First-principles data

Compound & Symmetry & Theory & Theoretical band gap [eV] \\
\hline
orthorhombic Ti₂Nb₂C₃N & Cmmm & HSE06 hybrid DFT & 0.00 \\